DFT results

RPBE gives HfNiGe2 in Pmc21 (+1.5% biaxial strain in the (001) plane) a density of states within about 0.2 eV of the Fermi energy of 0.560 states/eV per atom.

GGA-PBE predicts that WTiO4 in Cmmm has a density of states within about 0.2 eV of the Fermi energy of 0.628 states/eV per atom.